Simulation summary

crystal & system & theory & result \\
\hline
gaseous (SiMe2O)3⁺ & doublet, cation of: hexamethylcyclotrisiloxane & ωB97X-D3(BJ) & lowest Hirshfeld group spin population ρs(CH₃) 0.00; maximum Hirshfeld spin on an individual CH₃ fragment 0.65; lowest Hirshfeld atomic spin density among the Si atoms 0.00; maximum Hirshfeld Nα − Nβ on one Si atom 0.12; lowest Hirshfeld atomic spin density among the O atoms 0.00; maximum Hirshfeld Nα − Nβ on one O atom 0.06 \\
gaseous Hdmamp⁺ & doublet, cation of: 1-dimethylamino-2-methyl-2-propanol & ωB97X-D3(BJ) & lowest Hirshfeld group spin population ρs(CH₃) 0.01; maximum Hirshfeld spin on an individual CH₃ fragment 0.12; Hirshfeld Nα − Nβ for the N atom 0.63; Hirshfeld spin population of the CH₂ fragment 0.06; Hirshfeld spin density on the carbon bearing no hydrogen atoms 0.06; Hirshfeld spin population of the OH fragment 0.01 \\